Simulation summary

vdW-DF-cx gives the (1 0 0) facet of hafnium titanium nitride (Hf$_2$TiN) [Immm] (11.3 Å slab) (remark: doubtful: it includes the strain energy of another functional's geometry) a surface energy of 2.76 J/m².
PET-OMat-S (machine-learned potential) predicts that the (0 0 1) facet of nickel bismuth selenide (NiBiSe) [P2$_1$3] (9.2 Å slab) has a surface energy of 0.39 J/m².
DFT (r2SCAN) gives the (10$\bar{1}$0) facet of Co$_3$Ni intermetallic [P6$_3$/mmc] (8.5 Å slab) a density of states within about 0.2 eV of the Fermi level of 0.680 states/eV per atom, a spin polarisation near the Fermi level of -68.65 % and a largest spin moment on one atom of 1.985 μB.
r²SCAN+rVV10 gives a neutral molybdenum-on-sulfur antisite defect (Mo$_{S}$) (site 4 of 8) in zirconium niobium molybdenum sulfide (ZrNb$_2$MoS$_8$) [P3m1] (cell size N$_{atoms}$ = 36) (remark: doubtful: a label or description may not fit the structure that was computed) a mean outward shift of the defect site's first shell of neighbours of -0.067 Å and a largest shift of a host atom of 0.248 Å.